SnPbSi2 [P3m1] by DFT (LDA) -> enthalpy of mixing ΔH_mix from the P3m1 end members SnSi3 and SnPb3 121.1 meV atom⁻¹